DFT results

With PBEsol, we obtain for tetragonal ordered PbS0.8Te0.2 in No. 119 a calculated density of 5.807 g/cc, an average nearest-neighbor distance of 2.859 Å, a cell parameter a of 4.762 Å, a cell parameter along the c axis of 32.59 Å and an average distance from the Pb site to its 4 nearest neighbors of 2.889 Å.
With r2SCAN, we obtain for tetragonal Y2Sc4In2PN in No. 139 a calculated density of 4.766 g/cc, an average nearest-neighbor distance of 2.493 Å, a cell parameter a of 6.649 Å, a cell parameter along the c axis of 9.965 Å, an avg. distance from N to its 6 NNs of 2.263 Å and an avg. distance from P to its 6 NNs of 2.532 Å.
Calculations on monoclinic SrCa2In2As4 in No. 12 with HSE06 yield a calculated density of 4.390 g/cc, an average nearest-neighbor distance of 2.749 Å, a cell parameter a of 14.42 Å, a lattice parameter b of 4.283 Å, a cell parameter along the c axis of 10.97 Å and a ∠(a, c) of the conventional cell of 128.9 degrees.
With r2SCAN, we obtain for monoclinic Zr4VWN6 in No. 12 (remark: not the ground state) a calculated density of 8.343 g/cc, an average nearest-neighbor distance of 2.215 Å, a cell parameter a of 5.510 Å, a lattice parameter b of 9.507 Å, a cell parameter along the c axis of 5.514 Å and a ∠(a, c) of the conventional cell of 109.6 degrees.